formula & space group & case & method & remark & lattice thermal conductivity κ$_{L}$ at 300 K for a boundary mean free path of 20 nm [W/(m K)] & lattice thermal conductivity κ$_{L}$ at 300 K for a boundary mean free path of 100 nm [W/(m K)] & lattice thermal conductivity κ$_{L}$ at 300 K for a boundary mean free path of 1000 nm [W/(m K)] \\
\hline
3C-SiC & F-43m, cubic & Au$_\text{C}$, q = +3, n$_{def}$ = 1 × 10²⁰ cm⁻³, no scattering by free carriers & HSE06 (partly with r2SCAN force constants) + T-matrix and Boltzmann transport & the same calculation in r2SCAN missed its lab check on dopants that give free carriers; the defect's scattering is probably a little low; from a small supercell, whose images affect the defect strongly & 29.6 & 65.1 & 108 \\